Task: estimate the MACE-MPA-0+D3(BJ) (machine-learned potential) result for YSc2AlO6 (R3).
Answer: K_0 176 GPa

Q: What does PET-OMat-S+D3(BJ) (machine-learned potential) give for Sc3YAl2N6 (C2)?
A: The K_0 is 173 GPa.

Q: What does MACE-MPA-0 (machine-learned potential) give for CdMgHg2STe3 (Pm)?
A: The K_0 is 37 GPa.

Q: What does SevenNet-0 (machine-learned potential) give for LiSc2NbO6 (Pm)?
A: The K_0 is 73 GPa.

Task: estimate the PBEsol result for Cd4HgTe5 (Imm2).
Answer: K_0 41 GPa

Q: What does rVV10 give for ScSnGeSbTe5 (P3m1)?
A: The K_0 is 40 GPa.

Q: What does PET-OMAD-S (machine-learned potential) give for Sr3Ca3Au2Zn2 (Amm2)?
A: The K_0 is 31 GPa.

Q: What does PET-OMat-S (machine-learned potential) give for MoRuN2 (P6_3/mmc)?
A: The K_0 is 285 GPa.

Task: estimate the PET-MAD-S 1.6 (machine-learned potential) result for Y2ScIn3Al2N8 (Pm).
Answer: K_0 191 GPa

Task: estimate the EAM (force field) result for CoCuAl (F-43m).
Answer: K_0 113 GPa

Task: estimate the r²SCAN result for Lu4SeS3 (Pm-3m).
Answer: K_0 106 GPa

Task: estimate the GFN1-xTB (tight binding) result for SnGe3 (Fmm2).
Answer: K_0 65 GPa

Q: What does SevenNet-l3i5 (machine-learned potential) give for CrNi3 (P-6m2)?
A: The K_0 is 252 GPa.

Task: estimate the MACE-MPA-0 (machine-learned potential) result for Ta6CN5 (Amm2).
Answer: K_0 298 GPa

Q: What does PBEsol give for Sc5GaN6 (P-62m)?
A: The K_0 is 173 GPa.

Task: estimate the PET-MAD-S 1.6 (machine-learned potential) result for InGa6As2Sb5 (R3m).
Answer: K_0 51 GPa

Q: What does MACE-MPA-0 (machine-learned potential) give for Co2InSb (C2/m)?
A: The K_0 is 106 GPa.

Task: estimate the PBEsol result for HfWO5 (Pmc21).
Answer: K_0 19 GPa

Task: estimate the EAM (force field) result for Pd3Ni5 (Pm).
Answer: K_0 141 GPa

Q: What does SevenNet-l3i5 (machine-learned potential) give for LaYTa2O8 (P2)?
A: The K_0 is 123 GPa.

Q: What does PET-MAD-S 1.6 (machine-learned potential) give for InGaAu2S6 (P1)?
A: The K_0 is 27 GPa.

Q: What does SevenNet-l3i5+D3(BJ) (machine-learned potential) give for Bi4Sn3GeO14 (R-3m)?
A: The K_0 is 174 GPa.

Q: What does PET-MAD-S 1.6+D3(BJ) (machine-learned potential) give for Li2TiMoO6 (R3)?
A: The K_0 is 109 GPa.

Task: estimate the PET-OMat-S (machine-learned potential) result for HfWCo2Si2 (Pmc21).
Answer: K_0 214 GPa

Q: What does optB88-vdW give for Pb2SeSO6 (Pm)?
A: The K_0 is 57 GPa.

Task: estimate the GFN1-xTB (tight binding) result for Al4As3P (P-43m).
Answer: K_0 69 GPa

Q: What does GFN1-xTB (tight binding) give for Al2GaAs3 (Cc)?
A: The K_0 is 64 GPa.

Task: estimate the GFN1-xTB (tight binding) result for Ge7Si5 (Cm).
Answer: K_0 76 GPa

Q: What does PET-MAD-S 1.6+D3(BJ) (machine-learned potential) give for Bi2Sb2SSe5 (C2/m)?
A: The K_0 is 38 GPa.

Task: estimate the PET-OMat-S (machine-learned potential) result for Sr4H4BrCl3 (I4mm).
Answer: K_0 36 GPa

Q: What does PET-OMat-S (machine-learned potential) give for In4AlGaN6 (Cm)?
A: The K_0 is 136 GPa.

Q: What does EAM (force field) give for FeCoNi2 (Pmmm)?
A: The K_0 is 162 GPa.